Calculated properties

AsOFCl$_2$ (P2$_1$/c, no. 14), pressurized to 2 GPa / rev-vdW-DF2 / cell volume per atom: 19.9 A^3/atom
Y$_2$C$_3$N$_6$ (C2/m, no. 12), uniaxially strained by +2% along [010] / r²SCAN / cell volume per atom: 12.9 A^3/atom
Mn2FePd6 (Fmmm), +4.5% shear strain between [100] and [010] / r²SCAN (remark: not the ground state) / magnetic moment: 1.47 μB/atom
Ni$_2$PtAl$_5$ (I4/mmm, no. 139) / GGA-PBEsol / bulk elastic modulus: 155 GPa
84R-SiC (R3m, no. 160) / PBEsol+D3(BJ) / theoretical direct band gap: 2.967 eV [experimental value: SiC (3C, F-43m): smallest direct gap 6.0 eV (298 K)]
PbCu$_2$S$_2$Te (Imm2, no. 44) / MACE-MPA-0 (machine-learned potential) (remark: doubtful: it relaxed to a cell whose proportions differ from the given one's by over 8%) / bulk elastic modulus: 49 GPa
MoTa$_3$C$_4$ (I4/mmm, no. 139) / PET-OMAD-S (machine-learned potential) / bulk elastic modulus: 312 GPa
ZnBeTe$_2$ (I-42d, no. 122) / MACE-MPA-0 (machine-learned potential) / single-crystal elastic constant C44: 37.84 GPa / isotropic Poisson ratio (VRH): 0.288 / polycrystalline longitudinal elastic wave velocity v$_l$: 4.231 km s⁻¹ / transverse elastic wave velocity in the polycrystal: 2.309 km s⁻¹ / Θ$_D$ (elastic): 258.1 K
Ge$_3$O$_4$ (Pbam, no. 55), [100], [010] shear strain component = +2.25% / r²SCAN / average nearest-neighbor distance ⟨d$_{NN}$⟩: 1.927 Å / shortest O–neighbor distance in the first coordination shell: 1.897 Å / longest O bond length in the first coordination shell: 2.012 Å
MgMn4Se2Te3 (I-4m2), spins ferromagnetic / B1WC / theoretical electronic band gap: 1.61 eV
Mg$_2$TeO$_5$ (Cmcm, no. 63) / mTASK / onset of the high-absorption region (α ≥ 10/μm): 5.425 eV / reflectivity at 589 nm: 6.054 % / optical constant n at 589 nm: 1.653 / extinction coefficient at 589 nm: 0.000 / optical constant n at 193 nm: 1.698 / extinction coefficient at 193 nm: 0.436
B$_4$PAsSb$_2$ (Amm2, no. 38) / r²SCAN0 / theoretical direct band gap: 2.049 eV